* MnP-type NiSi (Pnma), dilute solid solution of osmium: r2SCAN heat of solution of Os -0.49 eV, heat of solution of Os at saturation 0.53 eV, change of volume by one atom of Os 5.7 Å³